Computed values

Q: What does HSE12 give for Hg₃CdSe₂Te₂ (R3m) (on the lattice of Hg3ZnSe2Te2)?
A: The calculated smallest direct gap is 0.194 eV.

Task: estimate the HSE06+D3(BJ) result for SnPtS₂TeSe (C2/m) (-2.4% uniaxial strain along [010]).
Answer: calculated smallest direct gap 1.473 eV

Q: What does DFT-LDA give for ZrTiGe₂O₈ (Immm) (at 5 GPa)?
A: The calculated smallest direct gap is 1.386 eV.

Task: estimate the HSE06 hybrid DFT result for CsKOsO₄ (I-4).
Answer: calculated smallest direct gap 2.786 eV, VRH shear modulus G 4.21 GPa, isotropic Young's modulus in the Voigt–Reuss–Hill (VRH) scheme 11.55 GPa, C11 26.70 GPa, C12 10.31 GPa and C13 10.41 GPa

Task: estimate the HSE06 hybrid DFT result for BaAgSbSe₃ (P2₁/m).
Answer: calculated smallest direct gap 1.347 eV

Task: estimate the DFT-LDA result for BaMgO2 (P3121).
Answer: calculated smallest direct gap 3.228 eV

Task: estimate the HSE06 hybrid DFT result for CsGaGeBrCl₅ (P1) (on the lattice of RbGaGeBrCl5).
Answer: calculated smallest direct gap 4.192 eV

Task: estimate the r²SCANh result for RbLaIn₂Cl₆ (R3) (+0.8% biaxial strain in the (10-10) plane).
Answer: calculated smallest direct gap 4.628 eV